perovskite SrHfO3 with 1 Hf replaced by C in a supercell of 8 formula units, unstressed P1 phase; r²SCAN+rVV10 (remark: not checked against measurements); mean bond length of Sr: 2.676 Å; shortest bond of Sr: 2.428 Å; effective coordination number of Sr: 8.1; largest displacement of Sr from its ideal site: 0.46 Å; mean bond length of Hf: 2.061 Å; shortest bond of Hf: 1.889 Å
NaCl-type CaO with 2 Sr substituted for Ca per 16 formula units, one quasi-random cell, stress-free, space group Fmmm; r²SCAN+rVV10 (remark: not checked against measurements); mean bond length of Sr: 2.482 Å; shortest bond of Sr: 2.470 Å; effective coordination number of Sr: 6; largest displacement of Sr from its ideal site: 0.01 Å; mean bond length of Ca: 2.402 Å; shortest bond of Ca: 2.334 Å